Computed values

formula; space group; theory; real part of the dielectric function at 633 nm; Im(ε) at 633 nm
Sc2Ru5AlSi2; P4/mbm, #127; DFT-r2SCAN; 11; 14